r²SCAN predicts that elemental iron (Fe) in No. 229 (under uniaxial tension along [111], all other stress components relaxed) (remark: functionals differ widely for this metal; past the first instability in PBEsol) has a tensile stress (true) at 25% extension of 24.7 GPa, a tensile stress (true) at 27.5% extension of 24.9 GPa, a tensile stress (true) at 30% extension of 24.9 GPa, a tensile stress (true) at 32.5% extension of 24.7 GPa and a tensile stress (true) at 35% extension of 24.3 GPa. RPBE predicts that gallium monoarsenide (GaAs) in No. 216 (stretched along [100] with all other stress components relaxed to a constant 2 GPa hydrostatic tension, stress and strain in excess of their hydrostatic values) has a tensile stress (true) at 15% extension of 9.73 GPa, a tensile stress (true) at 17.5% extension of 10.9 GPa, a tensile stress (true) at 20% extension of 11.8 GPa, a tensile stress (true) at 22.5% extension of 12.5 GPa, a tensile stress (true) at 25% extension of 13.0 GPa and a tensile stress (true) at 27.5% extension of 13.4 GPa. r²SCAN predicts that an ordered substitutional alloy with In occupying 1/8 of the Al sites in aluminium nitride (AlN) in No. 186 (B4 parent lattice, cell formula Al7InN8, cell symmetry P3m1, total charge 0, tensile axis [0001], uniaxial stress conditions) has a tensile stress (true) at 14% extension of 36.6 GPa and a tensile stress (true) at 15% extension of 36.5 GPa. r²SCAN predicts that Cu in Fm-3m (under a constant hydrostatic pressure of 4 GPa, in tension along [100], other stresses relaxed, stress and strain counted from the hydrostatic state) (remark: past the first instability in r2SCAN) has a tensile stress (true) at 10% extension of 11.5 GPa, a tensile stress (true) at 12.5% extension of 14.7 GPa, a tensile stress (true) at 15% extension of 17.8 GPa, a tensile stress (true) at 17.5% extension of 20.7 GPa, a tensile stress (true) at 20% extension of 23.4 GPa and a tensile stress (true) at 22.5% extension of 25.7 GPa. r²SCAN predicts that hafnium(IV) oxide (HfO2) in No. 14 (tensile loading ∥ [010], lateral and shear stresses relaxed, baddeleyite structure, a < b < c, monoclinic angle β = 100°) has a tensile stress (true) at 10.9% extension of 28.3 GPa, a tensile stress (true) at 11.2% extension of 28.2 GPa and a tensile stress (true) at 11.6% extension of 27.9 GPa. r²SCAN gives germanium(II) telluride (GeTe) in No. 160 (polar rhombohedral structure, in tension along [10-10], other stresses relaxed) a tensile stress (true) at 1% extension of 0.67 GPa, a tensile stress (true) at 1.75% extension of 1.01 GPa and a tensile stress (true) at 2.1% extension of 1.09 GPa. GGA-PBEsol predicts that Mo in Im-3m (in uniaxial strain normal to (100), lateral lattice held) (remark: past the first instability in r2SCAN) has a tensile stress (true) at 30% extension of 46.2 GPa, a tensile stress (true) at 33% extension of 45.7 GPa and a tensile stress (true) at 36% extension of 44.8 GPa. GGA-PBEsol predicts that TiSi2 in Fddd (C54 structure, axes b < a < c, in tension along [011], other stresses relaxed) (remark: past the first instability in r2SCAN) has a tensile stress (true) at 12.5% extension of 26.0 GPa, a tensile stress (true) at 15% extension of 27.5 GPa, a tensile stress (true) at 17.5% extension of 28.3 GPa and a tensile stress (true) at 20% extension of 27.6 GPa. r²SCAN gives indium monophosphide (InP) in No. 216 (stretched along [100] with all other stress components relaxed to a constant 2 GPa hydrostatic tension, stress and strain in excess of their hydrostatic values) a tensile stress (true) at 30% extension of 18.1 GPa, a tensile stress (true) at 32.5% extension of 18.5 GPa, a tensile stress (true) at 35% extension of 18.7 GPa, a tensile stress (true) at 37.5% extension of 18.6 GPa and a tensile stress (true) at 40% extension of 18.2 GPa. r²SCAN gives gallium mononitride (GaN) in No. 186 (wurtzite, [2-1-10] tension at a fixed hydrostatic pressure of 8 GPa, other stress components relaxed, stress and strain relative to the hydrostatic state) a tensile stress (true) at 1% extension of 3.01 GPa, a tensile stress (true) at 2.5% extension of 7.35 GPa, a tensile stress (true) at 5% extension of 14.2 GPa, a tensile stress (true) at 7.5% extension of 20.2 GPa, a tensile stress (true) at 10% extension of 25.4 GPa and a tensile stress (true) at 12.5% extension of 30.0 GPa. RPBE gives cobalt disilicide (CoSi2) in No. 225 (CaF2-type, tensile loading along [111] at a fixed hydrostatic tensile stress of 2 GPa, remaining stresses relaxed, σ and ε referenced to the hydrostatic state) a tensile stress (true) at 22.5% extension of 25.9 GPa. RPBE gives elemental rhodium (Rh) in No. 225 (stretched along [111] with all other stress components relaxed to a constant 2 GPa hydrostatic tension, stress and strain in excess of their hydrostatic values) (remark: past the first instability in r2SCAN) a tensile stress (true) at 25% extension of 31.6 GPa. RPBE gives C in Fd-3m (in tension along [210], other stresses relaxed) a tensile stress (true) at 1% extension of 10.4 GPa, a tensile stress (true) at 2.5% extension of 25.2 GPa, a tensile stress (true) at 5% extension of 47.3 GPa, a tensile stress (true) at 7.5% extension of 66.4 GPa, a tensile stress (true) at 10% extension of 82.3 GPa and a tensile stress (true) at 12.5% extension of 95.2 GPa. GGA-PBEsol gives silicon(IV) oxide (SiO2) in No. 152 (α-quartz phase, strained along the (11-20) normal, zero transverse strain) (remark: past the peak, where the crystal may have given way) a tensile stress (true) at 31.5% extension of 36.1 GPa. GGA-PBEsol predicts that SiC in F-43m (in tension along [100], other stresses relaxed) has a tensile stress (true) at 15% extension of 53.1 GPa, a tensile stress (true) at 17.5% extension of 61.4 GPa, a tensile stress (true) at 20% extension of 69.2 GPa, a tensile stress (true) at 22.5% extension of 76.1 GPa, a tensile stress (true) at 25% extension of 82.1 GPa and a tensile stress (true) at 27.5% extension of 87.1 GPa. RPBE gives aluminum(III) oxide (Al2O3) in No. 167 (α-Al2O3 structure type, tensile axis ∥ [2-1-10], other σij = 0) (remark: past the first instability in r2SCAN) a tensile stress (true) at 15% extension of 32.7 GPa, a tensile stress (true) at 17.5% extension of 32.0 GPa and a tensile stress (true) at 20% extension of 30.3 GPa.